First-principles data

Q: What does r2SCAN meta-GGA give for MgHfBi2 (P-3m1, trigonal)?
A: The bulk modulus is 59 GPa.

Task: estimate the r2SCAN meta-GGA result for KNaGa2O(BO3)2 (P-31c).
Answer: density 3.42 g/cm³ and cohesive energy 5.40 eV/atom

Q: What does r2SCANh give for Ag15GaBP15N32 (I-4, tetragonal)?
A: The volume is 10.8 Å³ per atom.

Task: estimate the revTPSS result for LaMg4Zn (P-6m2, hexagonal).
Answer: density 3.50 g/cm³ and states at Fermi level 0.51 per eV per atom